Within PBEsol, intergranular P in hcp Ru (Σ7 (0001) twist boundary) (0.75 solutes per nm² of boundary) (remark: the same calculation in r2SCAN missed its lab check) is found to have a lowest segregation energy E_seg,min with respect to the most stable solute site in bulk Ru (negative if bound) of -1.08 eV.